compound	space group	method	result
Hf₃C₂N	Immm	r2SCAN meta-GGA	mean Bader basin volume V_Bader of Hf 11.0 Å^3; mean Bader basin volume V_Bader of C 13.8 Å^3; mean Bader basin volume V_Bader of N 12.6 Å^3
YPu₂I₆	C2/m	r²SCAN+rVV10	mean Bader basin volume V_Bader of Y 16.8 Å^3; mean Bader basin volume V_Bader of Pu 25.6 Å^3; mean Bader basin volume V_Bader of I 45.4 Å^3
Ag₄SbS₅	I4/m	r2SCAN meta-GGA	mean Bader basin volume V_Bader of Ag 17.5 Å^3; mean Bader basin volume V_Bader of Sb 16.7 Å^3; mean Bader basin volume V_Bader of S 21.3 Å^3
Hf₆TiIn	P4/mmm	r2SCAN meta-GGA	mean Bader basin volume V_Bader of Hf 21.6 Å^3; mean Bader basin volume V_Bader of Ti 14.8 Å^3; mean Bader basin volume V_Bader of In 26.9 Å^3
Na₃TlPa₂Te₆	C2/m	r²SCAN+rVV10	mean Bader basin volume V_Bader of Na 10.5 Å^3; mean Bader basin volume V_Bader of Tl 30.9 Å^3; mean Bader basin volume V_Bader of Pa 23.8 Å^3; mean Bader basin volume V_Bader of Te 48.5 Å^3
RbAlF4	P4/mmm	r2SCAN meta-GGA	mean Bader basin volume V_Bader of Rb 24.6 Å^3; mean Bader basin volume V_Bader of Al 3.0 Å^3; mean Bader basin volume V_Bader of F 14.1 Å^3
C6H8MnN10O2	Aea2	r²SCAN+rVV10	mean Bader basin volume V_Bader of Mn 10.3 Å^3; mean Bader basin volume V_Bader of C 6.6 Å^3; mean Bader basin volume V_Bader of O 16.6 Å^3; mean Bader basin volume V_Bader of N 13.0 Å^3; mean Bader basin volume V_Bader of H 4.9 Å^3
C₇H₄FeN₃O₂S₂	P1̄	r²SCAN+rVV10	mean Bader basin volume V_Bader of Fe 11.2 Å^3; mean Bader basin volume V_Bader of C 10.1 Å^3; mean Bader basin volume V_Bader of O 17.2 Å^3; mean Bader basin volume V_Bader of N 12.9 Å^3; mean Bader basin volume V_Bader of H 6.4 Å^3; mean Bader basin volume V_Bader of S 26.7 Å^3